Calculated properties

orthorhombic TlAlTiO₄ in Imm2, #44 was studied in DFT-r2SCAN, where its modulus of the titanium nuclear quadrupole coupling e²Qq/h equals 9.99 MHz and its maximum titanium nuclear quadrupole resonance (NQR) frequency equals 2.00 MHz.